Crystal  System  Theory  Remark  Result
gas-phase silylation Si(CH3)3(N(CH3)2) + SiH4 → CH3N(CH3)Si(CH3)2SiH3 + CH4  -  PBE0-D3(BJ)//ωB97X-D3(BJ)  not checked against measurements  activation enthalpy at 298 K (from separated reactants, singlet path) 275.4 kJ/mol
the gas-phase reaction MoH2Cp2 + cyclo[OSiH2OSiH2OSiH2] → MoH(OSiH2OSiH2OSiH3)Cp2  second reactant: a molecular model of a siloxane ring of three Si; surface modeled: silica  PW6B95-D3(BJ)//ωB97X-D3(BJ)  not checked against measurements; part of the path wasn't followed, so the barrier may be higher  activation enthalpy at 298 K (from separated reactants, singlet path) 183.9 kJ/mol
gas-phase reaction SiCl3(CH2CH2CH3) + SiH3NHSiH3 → SiCl2(N(SiH3)2)(CH2CH2CH3) + HCl  second reactant: a molecular model of an imide bridge; surface modeled: silicon nitride  ωB97M-V//ωB97X-D3(BJ)  not checked against measurements; part of the path wasn't followed, so the barrier may be higher  activation enthalpy at 298 K (from separated reactants, singlet path) 68.1 kJ/mol
silyl-transfer reaction In(CH3)3 + SiHCl3 → In(SiCl3)(CH3)2 + CH4 in the gas phase  -  CCSD(T)//ωB97X-D3(BJ)  not checked against measurements; its basis overbinds saddles with such heavy atoms, so the barrier is probably too low  activation enthalpy at 298 K (from separated reactants, singlet path) 131.3 kJ/mol
gas-phase oxidative addition Ir(MeCp) + CH3OH → IrH(CH3O)(MeCp)  -  PW6B95-D3(BJ)//ωB97X-D3(BJ)  the same calculation in ωB97M-V missed its lab check on activation energies; strong spin-orbit coupling is left out  activation enthalpy at 298 K (from separated reactants, singlet path) -67.7 kJ/mol
gas-phase reaction SbH2(iBu) → SbH + isobutane  -  r2SCAN-D4//PBE0-D3(BJ)  not checked against measurements; the products need a change of spin  activation enthalpy at 298 K (one step) 168.2 kJ/mol
gas-phase reaction Zr(NMe2)4 → ZrH(NMe2)3 + MeN=CH2  -  ωB97M-V//PBE0-D3(BJ)  not checked against measurements; the saddle lies below the separated products  activation enthalpy at 298 K (one step) 165.4 kJ/mol; Gibbs energy of activation at 298 K and 1 bar (one step) 169 kJ/mol; Gibbs energy of activation at 500 K and 1 bar (one step) 170 kJ/mol; Gibbs energy of activation at 700 K and 1 bar (one step) 170 kJ/mol
gas-phase reaction Si(nPr)(NMe2)3 → SiH(NMe2)3 + propene  -  ωB97M(2)//PBE0-D3(BJ)  not checked against measurements  activation enthalpy at 298 K (one step) 339.5 kJ/mol
the gas-phase reaction CoCp(CO) + Si(NH2)(OSiH3)3 → CoH(NHSi(OSiH3)3)Cp(CO)  second reactant: a molecular model of an amino group on oxide; surface modeled: silicon oxynitride  r2SCAN-D4//ωB97X-D3(BJ)  not checked against measurements  activation enthalpy at 298 K (from separated reactants, triplet path) 89.9 kJ/mol
gas-phase reaction MoO2Br2 + cyclo[NHSiH2NHSiH2] → MoO2(NHSiH2NHSiH2Br)Br  second reactant: a molecular model of a silazane ring of two Si; surface modeled: silicon nitride  PBE0-D3(BJ)//ωB97X-D3(BJ)  not checked against measurements; a structure keeps a stray imaginary mode  activation enthalpy at 298 K (from separated reactants, singlet path) -12.7 kJ/mol
gas-phase reaction Ni(acac)2 + H2 → NiH(acac) + Hacac  acac: acetylacetonato  ωB97M(2)//PBE0-D3(BJ)  not checked against measurements; the saddle lies below the separated products; a ground state's spin is unsure; the products need a change of spin; oxidative addition wasn't searched  activation enthalpy at 298 K (one step, from separated reactants) 127.0 kJ/mol
gas-phase silylation MoH2Cp2 + SiH4 → MoH2(SiH3)Cp + CpH  -  r2SCAN-D4//ωB97X-D3(BJ)  not checked against measurements; the saddle lies below the separated products  activation enthalpy at 298 K (from separated reactants, triplet path) 189.1 kJ/mol
gas-phase reaction Te(NHMe)2 → TeH(NHMe) + HN=CH2  -  r2SCAN-D4//PBE0-D3(BJ)  not checked against measurements  activation enthalpy at 298 K (one step) 166.8 kJ/mol
gas-phase proton-transfer reaction SiH3N(CH3)2 + CH3OH → SiH3OCH3 + HN(CH3)2  -  CCSD(T)//ωB97X-D3(BJ)  the same calculation in ωB97M-V missed its lab check on activation energies  activation enthalpy at 298 K (from separated reactants, singlet path) 54.7 kJ/mol
gas-phase oxidative-addition reaction [Ir(acac)(CO)] + NH3 → [IrH(acac)(NH2)(CO)]  acac: acetylacetonate  PW6B95-D3(BJ)//ωB97X-D3(BJ)  the same calculation in ωB97M-V missed its lab check on activation energies  activation enthalpy at 298 K (from separated reactants, singlet path) -60.3 kJ/mol
formation of W(SiH2Cl)Cl(CO)5 from W(CO)5 and SiH2Cl2 by gas-phase oxidative addition  -  r2SCAN-D4//ωB97X-D3(BJ) (ωB97X-V for some structures)  the same calculation in ωB97M-V missed its lab check on activation energies  activation enthalpy at 298 K (from separated reactants, singlet path) -0.7 kJ/mol